Simulation summary

isolated neutral C–Te diatomic system, stationary Te atom bombarded by C at the stated lab energy, classical treatment, repulsive wall only, lowest state found by scalar-relativistic r2SCAN (remark: not checked against measurements) -> elastic stopping cross section at 109 eV 51.3 eV Å², elastic stopping cross section at 328 eV 86.3 eV Å², elastic stopping cross section at 1094 eV 136 eV Å², elastic stopping cross section at 3282 eV 176 eV Å²
isolated neutral C–Ca diatomic system, stationary C atom bombarded by Ca at the stated lab energy, classical treatment, repulsive wall only, lowest state found by scalar-relativistic r2SCAN (remark: not checked against measurements) -> elastic stopping cross section at 434 eV 302 eV Å², elastic stopping cross section at 1301 eV 514 eV Å², elastic stopping cross section at 4337 eV 709 eV Å², elastic stopping cross section at 13010 eV 828 eV Å²